First-principles data

Formula, Case, Method, Remark, Result
"otherwise H-covered Si(001)-2×1, with one Ge atom in the nearest like top site that isn't bonded to the site", "reaction SiHCl3(g) → SiHCl2* + Cl* (dissociative adsorption) at the two atoms of one dimer (bare Si and bare Si), 2.36 nm² cell", transition-state theory on HSE06-D3(BJ)//r2SCAN+rVV10, r2SCAN+rVV10 missed its lab check on barriers, "log10 of the rate constant of crossing the barrier in s⁻¹ (from the adsorbed state, 800 °C) 11.2; log10 of the rate constant of crossing the barrier in s⁻¹ (from the adsorbed state, 1000 °C) 11.3"
clean Si(001)-2×1 at an in-plane strain of −3.0%, "reaction Si2H6(g) → Si2H5* + H* (dissociative adsorption) at the two atoms of one dimer (bare Si and bare Si), surface cell area 2.22 nm²", transition-state theory on HSE06-D3(BJ)//r2SCAN+rVV10, r2SCAN+rVV10 missed its lab check on barriers, "log10 of the rate constant of crossing the barrier in s⁻¹ (from the adsorbed state, 1000 °C) 10.6"
α-cristobalite SiO2(101) with 4.9 single silanols per nm², "reaction Hf-O-H* + SiH3(NiPr2) → Hf-O-SiH3* + HNiPr2 (next cycle's ligand exchange; following O-H* + HfCl4 → O-HfCl3* + HCl and then O-HfCl3* + H2O → O-HfCl2(OH)* + HCl and then O-HfCl2(OH)* + H2O → O-HfCl(OH)2* + HCl and then O-HfCl(OH)2* + H2O → O-Hf(OH)3* + HCl; the grafted Hf is bonded to one O and one OH of the surface), 1.63 nm² cell", transition-state theory on ωB97M-V//r2SCAN+rVV10, r2SCAN+rVV10 missed its lab check on barriers, "log10 of the rate constant of crossing the barrier in s⁻¹ (from the adsorbed state, 100 °C) 7.6; log10 of the rate constant of crossing the barrier in s⁻¹ (from the adsorbed state, 200 °C) 8.5; log10 of the rate constant of crossing the barrier in s⁻¹ (from the adsorbed state, 300 °C) 9.1; log10 of the rate constant of crossing the barrier in s⁻¹ (from the adsorbed state, 400 °C) 9.5"